First-principles data

[DFT-PBEsol] a single Rh adatom at a B step (with a triangular microfacet) of Pd(111) (remark: the adatom is metastable, as it's lower once it enters or rearranges the surface): closest Pd contact distance at the base of the step = 2.52 Å, net Bader charge at the bottom of the step = 0.10 e, magnitude of the Hirshfeld spin moment at the step's foot = 0.94 μB